Calculated properties

r2SCAN+rVV10 run on ZnGe2Br6 (No. 15) finished: electron band mass = 0.50 m0
r2SCAN run on SrAu2Sn3 (No. 12) finished: N(EF) with SOC = 0.33 per eV per atom
r2SCAN+U+rVV10 run on KCaMoCl6 (No. 163) finished: Ca quadrupolar coupling magnitude = 0.977 MHz, frequency of the uppermost Ca NQR line = 0.209 MHz, Vzz at the Mo nucleus = -0.199 ×10²¹ V/m², EFG asymmetry (Mo) = 0.00, Mo quadrupolar coupling magnitude = 0.106 MHz, frequency of the uppermost Mo NQR line = 0.032 MHz
HSE06 run on C13H16N4O2 (No. 18) finished: calculated VBM–CBM gap = 4.96 eV
r2SCAN run on YbCr2Al20 (No. 227) finished: N(EF) with SOC = 0.39 per eV per atom
r2SCAN+U run on MgMn4Si8O22 (No. 1) finished: highest spin moment in any atom-centred sphere = 4.08 μB
r2SCAN run on Sc4CuC2S (No. 187) finished: calculated VBM–CBM gap = 0.00 eV
r2SCAN run on Sr3Al2N4 (No. 15) finished: calculated VBM–CBM gap = 2.48 eV
r2SCAN run on Co2IrPd (No. 123) finished: total magnetic moment per atom = 1.36 μB/atom
r2SCAN+rVV10 run on K2NpO2Cl4 (No. 12) finished: saturation magnetization = 0.054 T
r2SCAN run on DyCr2Si2 (No. 139) finished: net magnetisation without the 4f contribution = 0.00 μB per formula unit
r2SCAN run on CsRbUO4 (No. 107) finished: formation energy per atom = -2.83 eV per atom